Calculated properties

1. the gas-phase dissociative ionization e⁻ + InF3(NCMe) → InF2(NCMe) + F⁺ + 2 e⁻, NCMe: acetonitrile: B2GP-PLYP-D3(BJ)//ωB97X-D3(BJ) (remark: not checked against measurements) 0 K thermochemical threshold energy 22.15 eV
2. Cl⁻ production by DEA to gas-phase NiFCl with NiF as the neutral fragment: PBE0-D3(BJ)//ωB97X-D3(BJ) (remark: not checked against measurements) 0 K thermochemical threshold energy 0.77 eV
3. electron-induced heterolytic cleavage VI4 → VI3⁺ + I⁻ in the gas phase: PBE0-D3(BJ)//ωB97X-D3(BJ) (remark: not checked against measurements) 0 K thermochemical threshold energy 7.26 eV
4. gas-phase dissociative electron attachment e⁻ + nPrCHO → CH2CH2CHO + CH3⁻, parent molecule: butanal: B2GP-PLYP-D3(BJ)//ωB97X-D3(BJ) (remark: not checked against measurements) 0 K thermochemical threshold energy 3.72 eV